First-principles data

crystal	symmetry	functional	result	measured
Cs2NiO2	I4/mmm, #139	DFT-r2SCAN	calculated band gap 2.18 eV	-
H2O	Cmc21, #36	DFT-HSE06	calculated least direct gap 7.56 eV	H2O (ice, P63/mmc): optical gap = 7.4 eV (ultraviolet absorption edge)